According to PBEsol, Hf$_{0.5}$Zr$_{0.5}$O$_2$ in the monoclinic P21/c phase with cation-site fractions of 12.5% La and 6.25% Ge and a compensating O-site vacancy fraction of 3.12% (stress-free, one quasi-random Hf13Zr13La4Ge2O62 cell) has an average clamped static dielectric constant of 21.2, a lowest principal static dielectric constant at constant strain of 17.9, a second-largest principal static permittivity at constant strain of 22.4 and a highest principal static k value at fixed strain of 23.2.
According to rev-vdW-DF2//r²SCAN+rVV10, the reaction ZnCl2* + en(g) → ZnCl2(en)* (en = ethylenediamine) at a top Zn atom (originally bonded to 3 O) on clean wurtzite ZnO(10$\bar{1}$0) surface (1.34 nm² cell) (remark: not checked against measurements; a state may be metastable) has a reaction energy of ligand uptake of -2.01 eV.